DFT results

| compound | system | theory | remark | shortest distance from the molecule's C to the surface's Cu [Å] | shortest distance from the molecule's Ru to the surface's Cu [Å] | largest relative Ru–C bond length change (elongation) in the adsorbed molecule [%] | q_Bader of the adsorbed molecule [e] |
|---|---|---|---|---|---|---|---|
| clean Cu(100) | tricarbonyl(trimethylenemethane)ruthenium adsorbed, in-plane cell area 1.01 nm² | r2SCAN+rVV10 | the adsorbed molecule has a nearly broken bond | 2.05 | 2.58 | 119 | -0.93 |